Simulation summary

Q: What does r2SCAN+rVV10 give for a surface Ni atom (bonded to 6 Al and 4 Ni, and to Ti of the adsorbate; 0.2 Å below the adsorbate-free surface's top heavy atom) beside intact adsorbed TiCl4 on bare, unpassivated (110) NiAl (adsorbed at a surface density of 1.08 × 10¹⁴ per cm²)?
A: The Ni-Al bond length (min) is 2.42 Å, the distance from Ni to its farthest bonded Al neighbor is 2.52 Å, the shortest Ni–Ni bond length is 2.76 Å, the maximum bond distance r_max(Ni–Ni) is 2.90 Å and the Ni–Ti bond length to the adsorbate is 2.24 Å.